Simulation summary

Calculations on Ti3Ru2Fe [P4/mmm, No. 123] with DFT (r2SCAN) yield an E_form of -0.6 eV atom⁻¹. Calculations on the Cd_{Sn}^{×} defect (site 2 of 2) in MgCd3Sn2O6 [Pm, No. 6] (24-atom cell, μi = μi(pure element)) with DFT (LDA) (remark: doubtful: it includes the strain energy of another functional's geometry) yield a formation energy E_f of 1.7 eV. With DFT (r2SCAN), we obtain for the Te_{Se} defect (site 2 of 3) in Zn6SSe5 [Pmm2, No. 25] (sublattice concentration 1/10) a substitution energy of 0.8 eV. With DFT (r2SCAN), we obtain for a (11-20)-oriented surface of Ti3MoC3N [R3m, No. 160] (thickness t = 6.0 Å) a surface formation energy of 3.2 J/m². Calculations on SnPb7S2Se4Te2 [I4/mmm, No. 139] with DFT (LDA) (remark: doubtful: it includes the strain energy of another functional's geometry) yield an excess enthalpy over a mechanical mixture of P4/mmm Sn4SSe2Te and P4/mmm Pb4SSe2Te of 7.334 meV per atom. With DFT (PBEsol), we obtain for CoAg2Cu2 [I4/mmm, No. 139] an E_form of 0.2 eV atom⁻¹. Calculations on the Va_{Ti}^{×} defect (site 2 of 3) in H2Ti6O13 [C2/m, No. 12] (42-site supercell) with DFT (LDA) (remark: doubtful: the moment doesn't fit the electron count, so bands are partly filled on this k-mesh) yield a total spin magnetic moment of the cell of 2.899 Bohr magnetons and a largest atomic spin magnetic moment of 0.761 Bohr magnetons. Calculations on the (10-10) surface of Sc2ZrAl6 [P6/mmm] (19.9 Å film) with DFT (PBEsol) yield a surface formation energy of 1.4 J/m². Calculations on Ti4Ta3NbC8 [C2/m, No. 12] with r2SCAN+SOC yield a DOS near EF (about ±0.4 eV) of 0.290 states/eV per atom. Calculations on a (100) film of RbMgAgTe2 (about 9 Å thick) with hybrid DFT (HSE06) yield an IP of 4.7 eV. Calculations on the (010) surface of Ga2BP3 [Cm] (5.4 Å film) with HISS (remark: doubtful: it includes the strain energy of another functional's geometry) yield a surface formation energy of 1.1 J/m². Calculations on the Va_{Co}^{×} defect in Sc2CoGa [Fm-3m, No. 225] (32-site supercell) with DFT (PBEsol) (remark: not the ground state) yield a DOS near EF (about ±0.4 eV) of 0.641 states/eV per atom, a spin polarisation of the electronic states near the Fermi level of 2.82 %, a total spin magnetic moment of the cell of 2.029 Bohr magnetons and a largest atomic spin magnetic moment of 1.334 Bohr magnetons. Calculations on a (100)-oriented surface of Zn2Cr3O8 [C2/m, No. 12] (thickness t = 4.7 Å) with DFT (PBEsol) yield a vacuum work function of 5.0 eV. With hybrid DFT (HSE06), we obtain for a neutral H interstitial in La2Rh3Zn [R-3m] (24-atom cell) a DOS near EF (about ±0.4 eV) of 0.344 states/eV per atom. With DFT (PBEsol), we obtain for RuCo2Ni2 [C2/m, No. 12] a DOS near EF (about ±0.2 eV) of 1.392 states/eV per atom, a spin polarisation of the electronic states near the Fermi level of -21.96 %, a polycrystalline shear modulus in the Voigt-Reuss-Hill approximation of 119.7 GPa, a Hill-averaged Young's modulus of 308.6 GPa, a largest atomic spin magnetic moment of 1.523 Bohr magnetons and a Hill-averaged Poisson ratio of 0.290. Calculations on the Va_{Mo}^{×} defect (site 1 of 2) in ZrWMo2S8 [P3m1, No. 156] (36-atom cell, μi = μi(pure element)) with r2SCAN+SOC (remark: doubtful: it includes the strain energy of another functional's geometry) yield a formation energy E_f of 6.0 eV. With DFT (r2SCAN), we obtain for a (100)-oriented surface of ScCo2BSi [I4mm, No. 107] (thickness t = 3.6 Å) a surface formation energy of 2.6 J/m². Calculations on the O_{F} defect in rhombohedral AlF3 (sublattice concentration 1/24) with SevenNet-l3i5 (machine-learned potential) yield a substitution energy of 3.7 eV. Calculations on TaMn4Cd [F-43m] with DFT (PBEsol) yield a DOS near EF (about ±0.4 eV) of 1.192 states/eV per atom, a spin polarisation of the electronic states near the Fermi level of 32.12 % and a largest atomic spin magnetic moment of 0.603 Bohr magnetons. With rMS-RPBEl, we obtain for InGa2P3 [C2/m, No. 12] (remark: doubtful: it includes the strain energy of another functional's geometry) an E_form of -0.2 eV atom⁻¹. Calculations on the P_{Se} defect (site 4 of 4) in InGa2TeSe2 [P1, No. 1] (sublattice concentration 1/12) with r2SCAN+D3(BJ) yield a substitution energy of 1.4 eV. Calculations on the (100) surface of La2Ir2Ni [Immm] (8.5 Å film) with DFT (LDA) yield a calculated Eg of 0.0 eV. With hybrid DFT (HSE06), we obtain for Be substituting for Fe in LiLa2FeO6 [R-3] (1 in 4) (remark: not the ground state) a calculated largest Eg near the Fermi energy of 2.115 eV, a calculated E_LUMO − E_HOMO of 2.115 eV, a total spin magnetic moment of the cell of 8 Bohr magnetons and a largest atomic spin magnetic moment of 2.743 Bohr magnetons. Calculations on TiCuGeSi [P4/nmm] with r2SCAN+SOC (remark: doubtful: it includes the strain energy of another functional's geometry) yield an E_form of -0.4 eV atom⁻¹.